Formula; Symmetry; Functional; Heat of formation [eV per atom]
monoclinic Sc3B4C; C2/m, #12; r²SCAN; -0.80
CoGe; P21/c; r²SCAN; 0.02
orthorhombic PO2; Cmce, #64; r2SCAN+rVV10; -1.87
tetragonal LiMn2Pd3; I4_1/amd, #141; r²SCAN; -0.42